DFT results

1. bare rutile SnO2(110), ordered monolayer of the thiol C12H26S (R-SH → RS* + H*, R = dodecyl, H* on a surface anion), coverage 2.33 molecules nm⁻², 1 per surface cell: rev-vdW-DF2 (remark: this kind of calculation missed its lab check; sensitive to the slab's thickness; such tilts were far too large) angle between the chain axis and the surface normal 66 °
2. gallium monoarsenide, Na in an interstitial position (Na<sub>i</sub>): HSE06 + a hydrogenic model with r2SCAN's band mass (remark: a lower state may be missing; spin-orbit coupling matters here, and is left out; this method missed its lab check) E(1+/0) - E<sub>VBM</sub> 1.36 eV, E<sub>CBM</sub> - E(1+/0) 0.00 eV
3. rhombohedral germanium(II) telluride, Pb substitutional on Ge (PbGe): r2SCAN+rVV10 Q<sub>Bader</sub>(Pb), q = 0 0.64 e
4. reaction RuCl2Br2⁺(g) → RuCl2Br(g) + Br⁺(g): ωB97M-V//ωB97X-D3(BJ) (remark: not checked against measurements) dissociation energy D_0 4.01 eV
5. amorphous oxide with a metal composition of In:Ga:Zn = 1:1:4, Ga atom (bonded to 4 O at 1.78 to 1.87 Å), sample 4, generated by quenching, no defect introduced: LAK on r2SCAN geometries (remark: such values missed their lab check; a learned potential made the glass) C_Q(⁷¹Ga) -16.9 MHz
6. atomic O adsorbed on Rh(211) precovered with 1.7 hfac per nm², 1.78 nm² cell, hfac: hexafluoroacetylacetonate: optB88-vdW//rev-vdW-DF2 (remark: the same calculation in rev-vdW-DF2 missed its lab check on clean surfaces; the search may have missed a lower arrangement of the layer) formation energy with H<sub>2</sub>O(g) and H<sub>2</sub>(g) as reference states 0.05 eV
7. (2×1) Si(001) with H termination everywhere else, band of the antisymmetric deformation of GeH3 bonded to Ge (mixed with the antisymmetric deformation of GeH3 bonded to Si; 3 modes per cell) at the reacting site after the step Ge2H6(g) → GeH3* + GeH3* (at neighbouring atoms of two dimers in one row (bare Si and bare Ge)), 2.4 nm² surface cell: DFT (PBEsol) (remark: the product may have lower forms) ω<sub>harm</sub> (intensity-weighted mean) 833 cm^-1
8. wurtzite Al<sub>0.75</sub>Sc<sub>0.25</sub>N alloyed with Ga at 8.33% of the cation sites, zero stress, one Al<sub>32</sub>Sc<sub>12</sub>Ga<sub>4</sub>N<sub>48</sub> special quasirandom structure (SQS): DFT (r2SCAN) ε<sub>11</sub>^S (static, ⊥ c) 9.23, static dielectric constant along c at fixed strain 11.99
9. N_O in amorphous In-Zn oxide (In:Zn = 5:1), on a threefold-coordinated O site with Zn (1.87, 1.91 Å) and In (2.03 Å) neighbors in the pristine host: hybrid DFT (HSE06) (remark: a learned potential made the glass; not checked against measurements, and a related check on crystals missed; one site in one model) E(1+/1−) - E<sub>VBM</sub> 1.98 eV
10. gaseous Ge(SiH3)4⁺, doublet, cation of: tetrakis(silyl)germane: ωB97X-D3(BJ) Hirshfeld charge q(Ge) 0.12 e, least positive Hirshfeld charge on one silyl ligand 0.18 e, most positive Hirshfeld charge on one silyl ligand 0.26 e, spin population (Hirshfeld) of the germanium atom 0.40, lowest Hirshfeld spin population on one silyl ligand 0.03, highest Hirshfeld spin population on one silyl ligand 0.26
11. reaction TaI<sub>2</sub>* + H* → TaI* + HI* on Si-terminated TaSi<sub>2</sub>(10-12): optB88-vdW//rev-vdW-DF2 (remark: the same calculation in rev-vdW-DF2 missed its lab check; the surface itself rearranges) reaction barrier referenced to the separately adsorbed reactants 1.57 eV
12. reaction of adsorbed MoCl<sub>5</sub> with adsorbed AlH<sub>3</sub> to form adsorbed AlH<sub>3</sub>Cl and MoCl<sub>4</sub> on Mo(110): harmonic transition-state theory on optB88-vdW//rev-vdW-DF2 (remark: the same calculation in rev-vdW-DF2 missed its lab check on barriers; a bond is so stretched that an adsorbate may be little more than its pieces; only an estimate, as no saddle converged) common logarithm of the rate constant of the back reaction in s⁻¹ per site, at 300 °C and unit coverages 0.6
13. S substituting for Al at the (211) twin boundary in θ-CuAl<sub>2</sub>, solute coverage of one atom per 0.74 nm²: DFT (PBEsol) (remark: not checked against measurements; the solute relaxes over 1 Å off that site) minimum segregation energy over all sites, relative to a substitutional site in bulk CuAl<sub>2</sub> (negative if bound) -0.34 eV
14. [CrO<sub>3</sub>F<sub>2</sub>]²⁻ anion in water, triangular bipyramid, multiplicity 1: B3LYP-D4/C-PCM with no outer waters Cr–F bond distance 1.964 Å, Cr–oxo bond length 1.616 Å
15. monoclinic HfO2 [P21/c], S on O's site next to interstitial H, charge +3, at a 3-fold site of O, C1 symmetry, local vibrational mode: the 2nd highest of 2, a bend or wag of H across its bond to O: RPBE at r2SCAN's lattice harmonic frequency 888 cm^-1
16. a-SiO<sub>2</sub> with an OH site density of 4.1 sites/nm², reaction O-H* + MoO2Cl2 → O-MoO2Cl* + HCl at a full inhibitor layer of tris(dimethylamino)(methyl)silane (bound by SiMe(NMe2)3 + H* → SiC5H15N2* + C2H7N; 1.4 per nm²), less one molecule per cell,, surface cell area 1.45 nm²: r2SCAN+rVV10 (remark: one patch of a glass that a learned potential made; the slab has a lower form) d<sub>TS</sub>(H–Cl), reacting atoms 1.56 Å, d<sub>TS</sub>(Mo–O), reacting atoms 2.13 Å, d<sub>TS</sub>(O–H), reacting atoms 1.20 Å, d<sub>TS</sub>(Mo–Cl), reacting atoms 3.20 Å
17. amorphous oxide with a metal composition of In:Ga:Zn = 10:1:1, H atom (neighbours In at 1.87 Å (which has 4 O), In at 1.95 Å (4 O); nearest O at 2.76 and 2.82 Å) at an O vacancy holding one H (charge 0; as H on metal; the missing O was bonded to 4 In; nearest metals In at 1.9 Å, In at 2.3 Å, Zn at 2.6 Å, In at 2.8 Å and In at 2.9 Å): DFT (r2SCAN) (remark: not checked against measurements; a learned potential made the glass; it may ionize in a larger cell; this form is never the stable one in HSE06) A<sub>iso</sub>(¹H) 29.9 MHz, ¹H A-tensor principal value (smallest by absolute value) 28.0 MHz, principal hyperfine parameter A<sub>ii</sub> of ¹H (second largest in magnitude) 28.4 MHz, strongest principal hyperfine coupling to the hydrogen-1 nucleus 33.4 MHz
18. amorphous Ga-Zn oxide (Ga:Zn = 5:1), Ga atom (neighbours O at 1.82, 1.82, 1.86 and 1.93 Å; nearest metal Ga at 2.82 Å; 3.41 Å from the defect) at an O vacancy (charge +1; the missing O was bonded to 2 Ga and 2 Zn; nearest metals Ga at 2.0 Å, Ga at 2.1 Å, Zn at 2.5 Å, Zn at 2.7 Å and Ga at 3.1 Å): DFT (r2SCAN) (remark: a learned potential made the glass; this form is never the stable one in HSE06) spin-up minus spin-down s-electron count in the atomic PAW sphere 0.005 electrons, p-projected spin density integrated over the atomic PAW sphere 0.003 electrons, d-projected spin population within the atomic PAW sphere 0.000 electrons
19. 4H-SiC [P63mc], Os on Si's site, on the quasi-cubic site of Si, net spin 1 μB at charge +1 and 0 μB at charge 0, in a metastable form at charge 0: DFT (r2SCAN) (remark: such values missed their lab check) free-to-bound emission linewidth at 0 K (electron capture in charge state +1) 0.33 eV, emission linewidth at 0 K for hole capture by the 0 charge state 0.33 eV
20. previously adsorbate-free noncrystalline InGaZnO<sub>4</sub> surface carrying 5.2 hydrogen adatoms per square nanometer, 1.16 nm² supercell: r2SCAN+rVV10 (remark: a rebuilt layer, which a real surface needn't reach; from a provisional projection; one patch of a glass that a learned potential made) mean ICOHP of the intact back bonds to Ga, Zn before the modification (surface O bonded to 1 H of the added atoms) -5.56 eV, mean ICOHP of the intact back bonds to Ga, Zn after the modification (surface O bonded to 1 H of the added atoms) -4.95 eV
21. bare buckled-dimer Ge(100), p(2×2) cell, following oxygen adsorption to 1.6 × 10¹⁴ cm⁻², reaction 1/2 O2(g) → O(surface), 1.28 nm² supercell: rev-vdW-DF2//r2SCAN+rVV10 (remark: r2SCAN+rVV10 missed its lab check on metals; a rebuilt layer, which a real surface needn't reach) mean differential reaction energy over the range from zero to this coverage -2.44 eV, mean energy change of the reaction on going from 0.8 nm⁻² to this coverage -2.43 eV
22. SiH<sub>3</sub>SiHSiH<sub>3</sub> on Si-terminated tetragonal MoSi<sub>2</sub>(112) with 16.9 preadsorbed Si atoms/nm², supercell area of 1.24 nm²: rev-vdW-DF2 (remark: the surface itself rearranges; the layer rearranges into a lower form than its reference; the layer has a lower arrangement that the search missed) shortest Si-Si bond length at the adsorbate/surface interface 2.36 Å, longest Si-H bond length in the adsorbate 1.51 Å, Si–Si bond length in the adsorbate 2.36 Å
23. Ti–N bond breaking by HF(aq) aided by H<sub>3</sub>O⁺(aq) at an oxidized titanium nitride surface (cluster model: Ti(OH)<sub>3</sub>-NHTi(OH)<sub>3</sub>), reactants plus 3 explicit H2O, preformed etchant complex conc. 1 M, incoming group attaches to the metal first: PBE0-D3(BJ)/SMD//B3LYP-D4 (remark: this method missed its lab check; the metal has fewer neighbors than in many solids, so may react far more easily than its film; the metal may hold too few waters; ωB97M-V's barriers on metals are below measured ones; forms with a further bridge, which can be much lower, were left out) ΔG‡ at 25 °C (maximum rise in G from the reactants or any prior minimum) 18.7 kJ mol⁻¹, per-bond log10 TST rate (rate in s⁻¹) for 1 M preassociated etchant at T = 25 °C 9.5
24. amorphous Si3N4 with 4.3 NH2 and 4.3 NH per nm², tris(acetylacetonato)ruthenium adsorbed, 2.33 nm² cell: optB88-vdW//r2SCAN+rVV10 (remark: not checked against measurements; one patch of a glass that a learned potential made; the slab has a lower form) energy of molecular adsorption, with negative values meaning bound -1.36 eV
25. unsupported 5-cation-layer Hf<sub>0.5</sub>Zr<sub>0.5</sub>O<sub>2</sub> (111) slab cleaved from the monoclinic P21/c phase, alternate-plane Hf/Zr ordering, ε<sub>biaxial</sub> = +1.5%, bare surfaces: r2SCAN+rVV10 (remark: the same calculation in HSE06 missed its lab check; the k-mesh can miss a band edge) IE from the bulk valence band edge (two-face mean) 7.14 eV
26. clean (0001) facet of Co, 3-hexyne adsorbed, surface cell area 0.84 nm²: transition-state theory on rev-vdW-DF2//r2SCAN+rVV10 (remark: this method missed its lab check on desorption) Arrhenius E<sub>a</sub> for molecular desorption at 250 °C 2.87 eV, log10 of the first-order rate constant for molecular desorption in s⁻¹ at 150 °C -15.4, log10 of the first-order rate constant for molecular desorption in s⁻¹ at 250 °C -8.9, log10 of the first-order rate constant for molecular desorption in s⁻¹ at 350 °C -4.4, log10 of the first-order rate constant for molecular desorption in s⁻¹ at 450 °C -1.3
27. the gas-phase reaction Hf(CH3O)3Cp + Si(O)(OSiH3)2 → Hf(OSi(OSiH3)2(cyclo[CHCHCHCHCH]))(CH3O)3, second reactant: a molecular model of a silanone, which is an Si=O; surface modeled: silica: ωB97M-V//ωB97X-D3(BJ) (remark: not checked against measurements) ΔH<sub>rxn</sub> at 298 K -248.5 kJ mol⁻¹, Gibbs free energy change for the reaction at 100 °C and 1 bar -173.9 kJ mol⁻¹, Gibbs free energy change for the reaction at 200 °C and 1 bar -153.3 kJ mol⁻¹, Gibbs free energy change for the reaction at 300 °C and 1 bar -132.8 kJ mol⁻¹, Gibbs free energy change for the reaction at 400 °C and 1 bar -112.4 kJ mol⁻¹
28. the aqueous reaction HF + H16OSi10 (SMILES O[Si]12[SiH2][SiH]3[SiH2][SiH]([SiH2][SiH]([SiH2]3)[SiH2]1)[SiH2]2) → H17FOSi10 (SMILES O[Si]1(F)[SiH2][SiH]2[SiH2][SiH]([SiH3])[SiH2][SiH]([SiH2]2)[SiH2]1), undissociated molecules at 1 mol/L in pure water, no explicit solvent: LC-ωPBE-D3(BJ)/SMD//B3LYP-D4 (remark: checked against only a few measurements; the continuum hydrates HF too weakly) Gibbs free energy change for the reaction at 25 °C -76.0 kJ mol⁻¹
29. Al in place of Mo at the MoSi<sub>2</sub>(110) (tetragonal) / TiN(111) (Ti-terminated) coincidence interface, solute coverage 1 atom per 0.71 nm², 4:9 coincidence cell, 0.1° rotation, TiN strained 0.9% and 0.6%: DFT (PBEsol) (remark: the same calculation in r2SCAN missed its lab check; an idealized interface, with no sites tried inside the TiN; the conductor would break within itself first) Rice-Wang change in work of separation per solute atom, solute on the MoSi<sub>2</sub> fracture surface (negative if embrittling) -1.06 eV
30. gas-phase reaction SnH3I → SnH2I + H: ωB97M(2)//PBE0-D3(BJ) bond strength as the dissociation enthalpy at T = 298 K 308.3 kJ mol⁻¹
31. HfO<sub>2</sub> (Pca2₁) doped with Ce at 25% of the cation sublattice, zero stress, one Hf<sub>24</sub>Ce<sub>8</sub>O<sub>64</sub> special quasirandom structure (SQS): r2SCAN+rVV10 a 5.305 Å, lattice constant b 5.138 Å, unit-cell parameter c 5.162 Å
32. dissociative electron attachment to gas-phase CClI<sub>3</sub> yielding I⁻ and CClI<sub>2</sub>: PBE0-D3(BJ)//ωB97X-D3(BJ) (remark: not checked against measurements) thermochemical threshold at 0 K -1.46 eV